First-principles data

When Li2HgSiSSe3 [P1] (P1 order with 50% unlike pairs) is calculated with HSE06, the formation energy is -0.86 eV/atom.

When niobium subcarbide [P-3m1] is calculated with HSE06, the formation energy is -0.67 eV/atom. In the lab, Nb2C (phase not stated) shows a formation enthalpy of -45.4 kcal/mol (298 K).

We ran PBEsol on AlNi2Cr [P42/mmc] and found that its formation energy is -0.20 eV/atom.

When Hg3Cd3Se2Te4 [Cm] is calculated with HSE06, the formation energy is -0.46 eV/atom.